We ran HSE06 on V_O–N complex near the a-Al2O3/a-InGaZn4O7 interface (0.1 Å from interface 1 on the amorphous Al2O3 side) (remark: one site in one model) and found that its net spin moment (charge state +3) is 0.00 μB, its length of the N atom's shortest bond, to O (charge state +3) is 1.219 Å and its intrinsic atomic orbital (IAO) charge of the N atom (charge state +3) is -0.19 e.
We ran HSE06 on an O vacancy with 2 neighboring O replaced by 2 N, near the a-Al2O3/a-InGaZnO4 interface (0.7 Å from interface 2 on the amorphous InGaZnO4 side) (remark: one site in one model; the defect moves or rebonds away from this site) and found that its net spin moment (charge state 0) is 0.00 μB.
When hydrogen at an interstitial site near the interface of nitrided SiO2 with the polar basal faces of 4H-SiC (1.0 Å into the amorphous SiO2 from interface 2, the C face, (000-1), of 4H-SiC against nitrided SiO2, bonded to 1 O at charge +1, bonded to 1 O at charge -1) is calculated with HSE06 (remark: one site in one model; the H stays a proton, with its electrons on the stack's own atoms), the net spin moment (charge state 0) is 1 μB, the length of the H atom's shortest bond, to O (charge state 0) is 0.970 Å, the intrinsic atomic orbital (IAO) charge of the H atom (charge state 0) is 0.38 e and the largest Hirshfeld spin of one atom, on C (charge state 0) is 0.61 μB.
When Co_W–H_ad complex in free-standing monolayer 2H-WS2 is calculated with HSE06 (remark: the spin is unsure; may be a broken-symmetry spin state; such sites, shapes and spins missed their lab check), the net spin moment (charge 0) is 0.0 μB.
We ran HSE06 on Co_N defect in a freestanding h-BN monolayer (remark: such sites, shapes and spins missed their lab check) and found that its net spin moment (charge +1) is 1 μB, its distance from the Co atom to its nearest neighbour, B (charge +1) is 1.88 Å, its Bader charge of the Co atom (charge +1) is -0.07 e, its net spin moment (charge 0) is 0.0 μB, its distance from the Co atom to its nearest neighbour, B (charge 0) is 1.84 Å and its Bader charge of the Co atom (charge 0) is -0.39 e.
When a Si vacancy with added 2 H near the interface of SiO2 on Si(001) (model 3) (3.4 Å from interface 1 on the Si side) is calculated with HSE06 (remark: one site in one model), the net spin moment (charge state -2) is 0.00 μB.
We ran HSE06 on H-decorated O vacancy near the interface of amorphous SiO2 on amorphous InGaZnO4 (interface model 2) (0.5 Å from interface 2 on the amorphous SiO2 side) (remark: one site in one model; the passivant doesn't stay bonded at the defect; its depth differs with its charge) and found that its net spin moment (charge state +3) is 0.00 μB, its length of the H atom's shortest bond, to O (charge state +3) is 0.961 Å and its intrinsic atomic orbital (IAO) charge of the H atom (charge state +3) is 0.40 e.
We ran HSE06 on a near-interface interstitial H atom in the Al2O3-on-Al0.25Ga0.75N(0001) stack (depth 5.0 Å in amorphous Al2O3 from interface 1 (Ga-polar (0001) Al0.25Ga0.75N/a-Al2O3), q = +1: bonded to 1 O, q = -1: bonded to 2 Al) (remark: one site in one model; its depth differs with its charge) and found that its net spin moment (charge state -1) is 0.00 μB, its length of the H atom's shortest bond, to Al (charge state -1) is 1.599 Å and its intrinsic atomic orbital (IAO) charge of the H atom (charge state -1) is -0.28 e.
When an O vacancy with 2 N in place of 2 O beside it near the interface of amorphous Al2O3 on bixbyite In2O3(001) (0.1 Å from interface 1 on the amorphous Al2O3 side) is calculated with HSE06 (remark: one site in one model), the net spin moment (charge state +1) is 1 μB and the largest Hirshfeld spin of one atom, on N (charge state +1) is 0.78 μB.
We ran HSE06 on H_i near the Si3N4/GaN interface, both polar faces of GaN (0.0 Å into the amorphous Si3N4 from interface 2, the N face, (000-1), of GaN against Si3N4, bonded to 1 N at charge +1, bonded to 1 N at charge -1) (remark: one site in one model; the defect moves or rebonds away from this site) and found that its net spin moment (charge state +1) is 0.00 μB, its length of the H atom's shortest bond, to N (charge state +1) is 1.021 Å and its intrinsic atomic orbital (IAO) charge of the H atom (charge state +1) is 0.29 e.
We ran r2SCAN on an interstitial Mg atom in a-SiOₓ (x = 1.5) (q = 0, cell-to-cell mean) (remark: the glass is a bond-switching model) and found that its net spin moment (at the start of migration) is 0 μB, its distance from Mg to its nearest atom (at the start of migration) is 1.90 Å and its strain energy of the glass (at the start of migration) is 6.59 eV.
We ran HSE06-D3(BJ) on r²SCAN+rVV10 geometries on one Ne atom interacting with a free-standing 1H-WS2 monolayer containing one V_S on its top face (saddle-point configuration for penetration) and found that its net spin moment is 2 μB, its size of the largest atomic moment that opposes the main one (in its PAW sphere) is 0.15 μB, its size of the largest atomic moment (in its PAW sphere) is 0.70 μB and its calculated gap between the filled and empty levels at Γ (in a periodic sheet of 80 atoms) is 0.84 eV.